At the PBE0-D3(BJ)/SMD//B3LYP-D4 with no outer waters level, [Ru(NH2OH)(H2O)5]^3+ + NH2OH <=> [Ru(NH2OH)2(H2O)4]^3+ + H2O (aqueous) (ligand, in any protonation state: hydroxylamine) (remark: the same calculation in ωB97M-V/SMD missed its lab check; the method's mean absolute error on like measurements is 8.8 log units) shows a lg K for complex formation at 25 °C of 9.9.

At the B2GP-PLYP-D3(BJ)//ωB97X-D3(BJ) level, the gas-phase dissociative ionization e⁻ + HfCl2(OiPr) → HfCl2⁺ + OiPr + 2 e⁻ (remark: not checked against measurements) shows a thermodynamic threshold (T = 0 K) of 12.95 eV.

At the r2SCAN+rVV10 level, a freestanding (111)-oriented HfO2 thin film 8 cation layers thick, cut from the ferroelectric orthorhombic Pca2_1 phase (polar axis c, bare) (remark: not checked against measurements) shows a bulk energy of the parent phase with respect to monoclinic P21/c bulk of 44.8 meV per cation and a difference in vacuum energy level, positively poled face minus negatively poled face of -3.68 eV.

At the r2SCAN+rVV10 level, nitrogen atom replacing selenium in a free-standing 1T-PtSe2 monolayer (remark: a lower bound, as the guest's own compounds aren't counted; not checked against measurements) shows a neutral defect formation energy (Pt-rich, N from N2 gas) of 2.66 eV and a neutral defect formation energy (Se-rich, N from N2 gas) of 3.19 eV.

According to r2SCAN+rVV10, the band of the twist of NH2 bonded to two Si (mixed with the Mo-N stretch of N bonded to Mo and Si; Si-N stretch of N bonded to Mo and Si; the lower in wavenumber of 2 such; one mode per cell) at the reacting site after the step N-H* + MoF6 → N-MoF5* + HF on β-Si3N4(0001) functionalized with NH2 at 6.0/nm² and NH at 6.0/nm² (1.5 nm² cell) (remark: the product may have lower forms) has a participation of the named motion in the band of 29 %.

According to transition-state theory on RPBE with rev-vdW-DF2's prefactor, a single Co adatom on bare RuAl(110) (remark: the same calculation in r2SCAN+rVV10 missed its lab check on barriers) has a single-path hopping rate in the most favourable direction at 25 °C of 250 s⁻¹, a single-path hopping rate in the most favourable direction at 100 °C of 26000 s⁻¹, a single-path hopping rate in the most favourable direction at 250 °C of 5e+06 s⁻¹ and a single-path hopping rate in the most favourable direction at 400 °C of 9.4e+07 s⁻¹.

According to r2SCAN+rVV10, the reaction NH2* → NH2(g) (desorption of a radical) at a surface Si atom on otherwise H-covered 4H-SiC(0001) (a neighbouring Si bears H, 0.98 nm² cell) has a length of the Si-N bond before it breaks of 1.71 Å.

At the LAK on r2SCAN geometries level, an In atom (bonded to 5 O; 2.66 Å from the defect) at interstitial H (charge +1; as a hydroxyl; nearest metals Zn at 2.4 Å, In at 2.7 Å, In at 2.7 Å, In at 2.7 Å and Ga at 3.4 Å) in amorphous In-Ga-Zn oxide (In:Ga:Zn = 3:1:2) (remark: such values missed their lab check, which had only other elements; a learned potential made the glass) shows a ¹¹⁵In C_Q of -75 MHz.

According to r²SCAN, B2 ScAl (space group Pm-3m) (remark: not checked against measurements) has an electron-phonon coupling strength λ of 0.179, a transport EPC constant λ_tr of 0.191 and an ω_log of 18.5 meV.

At the LAK on r2SCAN geometries level, an O atom (bonded to 3 In at 2.09 to 2.15 Å) in a-In–Ga–Zn–O with cation ratio In:Ga:Zn = 2:1:1 (defect-free, quenched sample 5) (remark: such values missed their lab check; a learned potential made the glass) shows a C_Q(¹⁷O) of 4.05 MHz.

According to LC-ωPBE-D3(BJ)/SMD//B3LYP-D4, the breaking of the Si-O bond in a cluster model of SiO2, Si(OSiH3)2F-OSiH3, on reaction with H2PO4⁻ in the aqueous phase (3 further explicit waters, etchant at 1 mol/L, an alternative to the lowest path found, associative path) (remark: this method missed its lab check) has an activation free energy at 25 °C (largest rise from the reactants or any earlier minimum) of 47.3 kJ/mol.

At the ωB97M-V/SMD//B3LYP-D4 with no outer waters level, the aqueous conversion of [Pb(NH3)2(H2O)2]²⁺ (distorted seesaw, singlet) to [Pb(NH3)2(H2O)]²⁺ (trigonal pyramidal, singlet) (balanced by liquid water) (remark: not checked against measurements) shows a change in standard Gibbs free energy at 25 °C of 2.4 kJ/mol.